Calculated properties

PBEsol run on Ag4SnSiS6 [Cm], +3% shear strain between [100] and [010] finished: near-Fermi-level density of states (DOS, window half-width ≈ 0.4 eV) = 0.126 states/eV per atom, E_strain = 1.116 meV per atom, tangential stress = 0.541 GPa
PBEsol run on HfMn₂Ga₄ [Immm, No. 71] finished: net magnetic moment μ = 0.79 μB/atom
PBEsol run on Zr₆N₆TeS₂ [P-31m, No. 162] finished: a = 6.276 Å, unit-cell edge length c = 6.602 Å, density = 6.070 g/cm3, average nearest-neighbour interatomic distance = 2.264 Å
PBEsol run on Li3PSe4 [I-42m] finished: elastic stiffness constant C13 = 26.68 GPa, elastic stiffness constant C33 = 29.18 GPa, elastic stiffness constant C44 = 14.66 GPa, VRH Poisson's ratio = 0.369, polycrystalline longitudinal elastic wave velocity vl = 3.429 km s⁻¹, polycrystalline shear wave velocity = 1.563 km s⁻¹
r²SCAN+rVV10 run on Cu₃TeO₃F₃ [R3, No. 146] finished: near-Fermi-level density of states (DOS, window half-width ≈ 0.2 eV) = 0.459 states/eV per atom, spin polarization around the Fermi energy = -99.80 %, maximum local spin moment = 0.639 μ_B
r²SCAN run on Cu₂ZnSnS₂Se₂ [P1, No. 1] finished: cell volume per atom = 21.4 Å^3/atom
r²SCAN run on VFe₅S₈ [Pm, No. 6] finished: shortest V–neighbor distance in the first coordination shell = 2.191 Å, longest V–X distance (X = first-shell neighbor) = 2.392 Å
HSE06 run on HgSc₂Zr [P4/mmm, No. 123], on the lattice of MgSc2Zr finished: near-Fermi-level density of states (DOS, window half-width ≈ 0.2 eV) = 0.538 states/eV per atom, average Fermi velocity = 4.213 10⁵ m/s